First-principles data

| crystal | case | method | remark | core-level In 3d binding-energy shift (relative to its element's mean in the defect-free film, mean over 7 sites where that is In) [eV] | core-level In 3d binding-energy shift (relative to its element's mean in the defect-free film, lowest of 7 sites where that is In) [eV] | core-level In 3d binding-energy shift (relative to its element's mean in the defect-free film, highest of 7 sites where that is In) [eV] |
|---|---|---|---|---|---|---|
| amorphous In-Zn oxide (In:Zn = 5:1) | metal atom (of those within 4 Å) whose 1s level changes most at an O vacancy (charge +2) | LAK ΔSCF on r²SCAN geometries | not checked against measurements; a learned potential made the glass; without the cell's charged background, about 0.2 eV higher per unit of positive charge; some sites aren't minima in HSE06; some sites include a lasting rearrangement of the glass | 0.39 | -0.13 | 0.61 |